Simulation summary

1. MgZnSnO4 [I-42d]: r2SCAN meta-GGA theoretical density 5.64 g/cm3, E_hull (compound itself excluded from the hull) -14 meV atom⁻¹, crystal binding energy relative to isolated atoms 4.68 eV per atom
2. Cs2CaLu4Te8 [Pmma]: HSE06 hybrid DFT calculated band gap 1.67 eV